Simulation summary

With DFT (r2SCAN), we obtain for orthorhombic Cs3RbBr4F4 (Amm2, no. 38) a formation energy of -2.0 eV per atom. Calculations on rhombohedral VSe2 (vanadium diselenide) (R3m, no. 160) with rVV10 yield a formation energy of -0.6 eV per atom. With DFT-PBEsol, we obtain for tetragonal Cs3TcO4 (I-42m, no. 121) a formation energy of -1.6 eV per atom. With DFT (LDA), we obtain for Sr4Mg4GaSn3 (Pm) (remark: doubtful: it includes the strain energy of another functional's geometry) a formation energy of -0.5 eV per atom. Calculations on monoclinic Ag4Ge2S4TeSe (Cm, no. 8) with DFT (LDA) (remark: doubtful: it includes the strain energy of another functional's geometry) yield a formation energy of -0.2 eV per atom. With PET-OMAD-S (machine-learned potential), we obtain for monoclinic Ca2Pd6Ga (C2/m, no. 12) a formation energy of -0.6 eV per atom. With SevenNet-l3i5 (machine-learned potential), we obtain for orthorhombic Sb4Se3Te3 (Immm, no. 71) a formation energy of -0.1 eV per atom. Calculations on monoclinic ZrTiSn2Se8 (P2, no. 3) with MS1 (remark: doubtful: it includes the strain energy of another functional's geometry) yield a formation energy of -0.8 eV per atom. With rVV10, we obtain for monoclinic PbTiO3 (lead titanium oxide) (P21/m, no. 11) a formation energy of -2.4 eV per atom. Measurements on PbTiO3 (macedonite, P4mm) find a formation enthalpy of -1198.7 kJ/mol (298.15 K). With r²SCAN-L, we obtain for Mg3PtAu2 (P4/mmm) (remark: doubtful: it includes the strain energy of another functional's geometry) a formation energy of -0.7 eV per atom. With SG4, we obtain for Cu5Zn6 (Immm) (remark: doubtful: it includes the strain energy of another functional's geometry) a formation energy of -0.1 eV per atom. Calculations on NiAuSn6 (R-3) with TM (remark: doubtful: it includes the strain energy of another functional's geometry) yield a formation energy of -0.1 eV per atom. With DFT (r2SCAN), we obtain for monoclinic Rb3KGa4H4 (Pm, no. 6) a formation energy of -0.2 eV per atom. Calculations on Ga2Al3PAs4 (R3m) with DFT (LDA) (remark: doubtful: it includes the strain energy of another functional's geometry) yield a formation energy of -0.4 eV per atom. With hybrid DFT (HSE06), we obtain for tetragonal CaFeCoC2 (I-4m2, no. 119) a formation energy of 0.3 eV per atom. Calculations on orthorhombic CdHgSSe (Pmn21, no. 31) with PET-OMAD-S (machine-learned potential) yield a formation energy of -0.4 eV per atom. Calculations on tetragonal Hf4ZrCu (P4/mmm, no. 123) with DFT-PBEsol yield a formation energy of -0.1 eV per atom. Calculations on C15 TiCo2 (Fd-3m) with MACE-MPA-0 (machine-learned potential) yield a formation energy of -0.3 eV per atom. Calculations on cubic Ba3PbO5 (P-43m, no. 215) with MS1 yield a formation energy of -2.1 eV per atom. Calculations on monoclinic Rb2TcCl2I4 (C2/m, no. 12) with r²SCAN+SOC (remark: doubtful: it includes the strain energy of another functional's geometry) yield a formation energy of -1.1 eV per atom. With PET-MAD-S 1.6+D3(BJ) (machine-learned potential), we obtain for monoclinic GaIn4BP6 (Cm, no. 8) a formation energy of -0.2 eV per atom. With r²SCAN+rVV10, we obtain for monoclinic Cr2AlInSe6 (Cm, no. 8) a formation energy of -0.8 eV per atom. Calculations on Sc8Te7Se5 (P1) with MACE-MPA-0 (machine-learned potential) yield a formation energy of -1.4 eV per atom. Calculations on orthorhombic In2Al5GaSb2As6 (Fmm2, no. 42) with hybrid DFT (HSE06) yield a formation energy of -0.4 eV per atom.